At the r²SCAN level, Ti4CuAl (space group P4/mmm) (+0.75% (110) biaxial strain) shows a strain along the (110) plane normal of -0.833 %.
According to PBEsol, Ta2Mn3Al (space group P4/mmm) (-3.6% (110) biaxial strain) has a strain along the (110) plane normal of 2.919 %.
According to r²SCAN, Tl2AsBi (space group I-42d) (-2.4% (110) biaxial strain) has a strain along the (110) plane normal of 2.270 %.
At the r²SCAN level, AgInGa5 (space group P4/mmm) (+2.4% (110) biaxial strain) shows a strain along the (110) plane normal of -3.761 %.